Computed values

With hybrid DFT (HSE06), we obtain for an interstitial Cu atom neighboring a substitutional Ca impurity at the Al site in alpha-Al2O3 (charge +1, spin 1/2, about C1 symmetry) a summed spin population Σρ(Al) of -0.01 electrons, a summed spin population Σρ(Ca) of 0.00 electrons, a summed spin population Σρ(Cu) of 0.70 electrons and a summed spin population Σρ(O) of 0.30 electrons.